{"compound": "cubic perovskite BaOsO3", "method": "GGA-PBEsol", "magnetic moment per atom [μB/atom]": 0.15}
{"compound": "heazlewoodite (Ni3S2)", "method": "r2SCAN meta-GGA", "magnetic moment per atom [μB/atom]": 0.00}
{"compound": "TiCoGe", "space_group": "P4/nmm, no. 129", "method": "r2SCAN meta-GGA", "magnetic moment per atom [μB/atom]": 0.26}
{"compound": "LiZnN", "space_group": "F-43m, no. 216", "method": "r2SCAN+rVV10", "magnetic moment per atom [μB/atom]": 0.00}
{"compound": "ordered Mg0.75Hg0.25Se", "space_group": "Pmn21, no. 31", "method": "r2SCAN+rVV10", "magnetic moment per atom [μB/atom]": 0.00}
{"compound": "Cs20Na2Cu8TiNb8MoTe40", "space_group": "C2, no. 5", "method": "r2SCAN+rVV10", "magnetic moment per atom [μB/atom]": 0.00}
{"compound": "CaScSe2", "space_group": "R-3m, no. 166", "method": "GGA-PBEsol", "magnetic moment per atom [μB/atom]": 0.00}
{"compound": "Hg3Tl", "space_group": "Cmcm, no. 63", "method": "r2SCAN meta-GGA", "magnetic moment per atom [μB/atom]": 0.00}
{"compound": "NdRhO3", "space_group": "Cmcm", "method": "r2SCAN meta-GGA", "remark": "4f moments left out", "magnetic moment per atom [μB/atom]": 0.00}
{"compound": "In4SnBi2Te", "space_group": "P-42m", "method": "r2SCAN+rVV10", "magnetic moment per atom [μB/atom]": 0.00}
{"compound": "Ti5CN3", "space_group": "P1, no. 1", "method": "r2SCAN meta-GGA", "magnetic moment per atom [μB/atom]": 0.00}
{"compound": "CuNiTe2", "space_group": "P-3m1", "method": "r2SCAN meta-GGA", "magnetic moment per atom [μB/atom]": 0.00}
{"compound": "NiPdSi", "space_group": "Pnma, no. 62", "method": "r2SCAN meta-GGA", "magnetic moment per atom [μB/atom]": 0.00}
{"compound": "AgPtO3", "space_group": "P-1, no. 2", "method": "r2SCAN meta-GGA", "magnetic moment per atom [μB/atom]": 0.00}
{"compound": "TlBi12O20", "space_group": "I23, no. 197", "method": "GGA-PBEsol", "magnetic moment per atom [μB/atom]": 0.00}
{"compound": "NiHg", "space_group": "Pm-3m, no. 221", "method": "r2SCAN meta-GGA", "magnetic moment per atom [μB/atom]": 0.00}